formula  system  theory  remark  result
a-InGaZnO4 cooled at a rate of 270 × 10¹² K/s  10 non-hydroxyl O atoms (those within 4 Å of the defect) at interstitial H (charge -1; as a hydroxyl; nearest metals Ga at 2.5 Å, Zn at 2.6 Å, Ga at 2.6 Å, In at 2.8 Å and Ga at 3.0 Å)  DFT (r2SCAN)  not checked against measurements; a learned potential made the glass; metals trap two of the electrons, and in HSE06 such forms are almost never as stable as charge +1; includes a lasting rearrangement of the glass; without the cell's charged background, about 0.2 eV higher per unit of positive charge  average O 1s XPS binding-energy shift (initial-state approximation, referenced to the same atoms without the defect) 0.14 eV
a-In–Ga–Zn–O with cation ratio In:Ga:Zn = 2:1:1  99 O atoms, defect-free quenched configuration #7  DFT (r2SCAN)  not checked against measurements; a learned potential made the glass  site-averaged initial-state O 1s core-electron binding energy (CEBE) shift in the 1 In + 1 Ga + 2 Zn coordination environment (4 sites, zero at the mean of all O) -0.03 eV